{"formula": "ZrSnO4", "sg": "I41/a", "xc": "LDA", "remark": "doubtful: it includes the strain energy of another functional's geometry", "energy of mixing from ZrO2 and SnO2 in the P42/nmc structure [meV/atom]": -17.34}
{"formula": "ZrSn3O8", "sg": "I-42m, #121", "xc": "mBEEF", "remark": "doubtful: the cell and its end members may not have kept one structure", "energy of mixing from ZrO2 and SnO2 in the P42/nmc structure [meV/atom]": -3.820}